DFT results

Mg₂CdZn₃S₆ [P31m, #157] by HSEsol (remark: doubtful: it includes the strain energy of another functional's geometry) → energy of mixing from MgZnS2 and CdZnS2 in the P3m1 structure -1.846 meV/atom
MgCd₂Zn₃S₆ [P31m, #157] by DFT-LDA (remark: doubtful: it includes the strain energy of another functional's geometry) → energy of mixing from MgZnS2 and CdZnS2 in the P3m1 structure -1.856 meV/atom